Calculated properties

Compound & Case & Functional & Result \\
\hline
gas-phase abstraction Ni(acac)2 + Cl → Ni(CH3C(O)CHC(CH2)O)(acac) + HCl & acac: acetylacetonate & ωB97M-V//ωB97X-D3(BJ) & Eckart tunneling correction factor for the highest transition state at 100 °C 1; Eckart tunneling correction factor for the highest transition state at 200 °C 1; Eckart tunneling correction factor for the highest transition state at 300 °C 1; Eckart tunneling correction factor for the highest transition state at 400 °C 1 \\
gas-phase reaction HfCpCl3 + cyclo[OSiH2OSiH2OSiH2OSiH2] → Hf(OSiH2OSiH2OSiH2OSiH2Cl)CpCl2 & second reactant: a molecular model of a siloxane ring of four Si; surface modeled: silica & ωB97M-V//ωB97X-D3(BJ) & Eckart tunneling correction factor for the highest transition state at 100 °C 1; Eckart tunneling correction factor for the highest transition state at 200 °C 1; Eckart tunneling correction factor for the highest transition state at 300 °C 1; Eckart tunneling correction factor for the highest transition state at 400 °C 1 \\
the gas-phase ligand exchange SiH3N(CH3)2 + SiH2Cl2 → SiH3Cl + SiH2ClN(CH3)2 & - & ωB97M-V//ωB97X-D3(BJ) & Eckart tunneling correction factor for the highest transition state at 100 °C 1; Eckart tunneling correction factor for the highest transition state at 200 °C 1; Eckart tunneling correction factor for the highest transition state at 300 °C 1; Eckart tunneling correction factor for the highest transition state at 400 °C 1 \\
the gas-phase protolysis SiH3N(CH3)2 + CH3OH → SiH3OCH3 + HN(CH3)2 & - & ωB97M-V//ωB97X-D3(BJ) & Eckart tunneling correction factor for the highest transition state at 100 °C 2.5; Eckart tunneling correction factor for the highest transition state at 200 °C 1.7; Eckart tunneling correction factor for the highest transition state at 300 °C 1.4; Eckart tunneling correction factor for the highest transition state at 400 °C 1.3 \\
gas-phase oxidative addition Ru(chd)(CO)2 + H2O → RuH(chd)(OH)(CO)2 & chd: 1,3-cyclohexadiene & ωB97M-V//ωB97X-D3(BJ) & Eckart tunneling correction factor for the highest transition state at 100 °C 2.3; Eckart tunneling correction factor for the highest transition state at 200 °C 1.7; Eckart tunneling correction factor for the highest transition state at 300 °C 1.4; Eckart tunneling correction factor for the highest transition state at 400 °C 1.3 \\
gas-phase ligand exchange Ru(EtCp)(dmpd) + Al(CH3)3 → Ru(dmpd)(CH3) + Al(EtCp)(CH3)2 & dmpd: 2,4-dimethylpentadienyl & ωB97M-V//ωB97X-D3(BJ) & Eckart tunneling correction factor for the highest transition state at 100 °C 1; Eckart tunneling correction factor for the highest transition state at 200 °C 1; Eckart tunneling correction factor for the highest transition state at 300 °C 1; Eckart tunneling correction factor for the highest transition state at 400 °C 1 \\
WOCl$_4$ + SiHCl$_3$ → WO(SiCl$_3$)Cl$_3$ + HCl (silylation, gas phase) & - & ωB97M-V//ωB97X-D3(BJ) & Eckart tunneling correction factor for the highest transition state at 100 °C 1.5; Eckart tunneling correction factor for the highest transition state at 200 °C 1.3; Eckart tunneling correction factor for the highest transition state at 300 °C 1.2; Eckart tunneling correction factor for the highest transition state at 400 °C 1.1 \\
the gas-phase oxidative addition Ru(CH2CHCHCH2)(CO)2 + SiH2Cl2 → Ru(CH2CHCHCH2)(SiH2Cl)Cl(CO)2 & - & ωB97M-V//ωB97X-D3(BJ) & Eckart tunneling correction factor for the highest transition state at 100 °C 1; Eckart tunneling correction factor for the highest transition state at 200 °C 1; Eckart tunneling correction factor for the highest transition state at 300 °C 1; Eckart tunneling correction factor for the highest transition state at 400 °C 1 \\
gas-phase silylation Ir(CH2CHCHCH2)Cp + SiH4 → Ir(CH2CHCHCH2)(SiH3) + CpH & - & ωB97M-V//ωB97X-D3(BJ) & Eckart tunneling correction factor for the highest transition state at 100 °C 1; Eckart tunneling correction factor for the highest transition state at 200 °C 1; Eckart tunneling correction factor for the highest transition state at 300 °C 1; Eckart tunneling correction factor for the highest transition state at 400 °C 1 \\
NbCl$_5$ + CH$_3$CH(CH$_3$)OH → Nb(CH$_3$CH(CH$_3$)O)Cl$_4$ + HCl (protonolysis, gas phase) & - & ωB97M-V//ωB97X-D3(BJ) & Eckart tunneling correction factor for the highest transition state at 100 °C 1; Eckart tunneling correction factor for the highest transition state at 200 °C 1; Eckart tunneling correction factor for the highest transition state at 300 °C 1; Eckart tunneling correction factor for the highest transition state at 400 °C 1 \\
gas-phase oxidative addition MoCp2 + H2O → MoHCp2(OH) & - & ωB97M-V//ωB97X-D3(BJ) & Eckart transmission coefficient at 100 °C for the highest-energy transition state of the singlet path 3.8; Eckart transmission coefficient at 200 °C for the highest-energy transition state of the singlet path 2.2; Eckart transmission coefficient at 300 °C for the highest-energy transition state of the singlet path 1.7; Eckart transmission coefficient at 400 °C for the highest-energy transition state of the singlet path 1.4 \\
gas-phase conversion of Al(C$_2$H$_5$)$_3$ to Al(C$_2$H$_5$)$_2$Cl via protonolysis by HCl with release of C$_2$H$_6$ & - & ωB97M-V//ωB97X-D3(BJ) & Eckart tunneling correction factor for the highest transition state at 100 °C 1; Eckart tunneling correction factor for the highest transition state at 200 °C 1; Eckart tunneling correction factor for the highest transition state at 300 °C 1; Eckart tunneling correction factor for the highest transition state at 400 °C 1 \\
gas-phase reaction NH3 + SiCl(OSiH3)3 → HCl + Si(NH2)(OSiH3)3 & second reactant: a molecular model of a chloride; surface modeled: silica & ωB97M-V//ωB97X-D3(BJ) & Eckart tunneling correction factor for the highest transition state at 100 °C 1; Eckart tunneling correction factor for the highest transition state at 200 °C 1; Eckart tunneling correction factor for the highest transition state at 300 °C 1; Eckart tunneling correction factor for the highest transition state at 400 °C 1 \\
the gas-phase abstraction InCl3 + CH3 → InCl2 + CH3Cl & - & ωB97M-V//ωB97X-D3(BJ) & Eckart tunneling correction factor for the highest transition state at 100 °C 1.2; Eckart tunneling correction factor for the highest transition state at 200 °C 1.1; Eckart tunneling correction factor for the highest transition state at 300 °C 1.1; Eckart tunneling correction factor for the highest transition state at 400 °C 1.1 \\
gas-phase reaction between MoOCl$_4$ and H$_2$ yielding the addition product MoH(OH)Cl$_4$ & - & ωB97M-V//ωB97X-D3(BJ) & Eckart tunneling correction factor for the highest transition state at 100 °C 41; Eckart tunneling correction factor for the highest transition state at 200 °C 5.6; Eckart tunneling correction factor for the highest transition state at 300 °C 2.9; Eckart tunneling correction factor for the highest transition state at 400 °C 2.1 \\
gas-phase reaction MoO2Br2 + C6H5OH → MoO(OC6H5)(OH)Br2 & second reactant: a molecular model of a phenolic hydroxyl; surface modeled: an oxidised carbon mask, or a resist & ωB97M-V//ωB97X-D3(BJ) & Eckart tunneling correction factor for the highest transition state at 100 °C 4.4; Eckart tunneling correction factor for the highest transition state at 200 °C 2.3; Eckart tunneling correction factor for the highest transition state at 300 °C 1.7; Eckart tunneling correction factor for the highest transition state at 400 °C 1.5 \\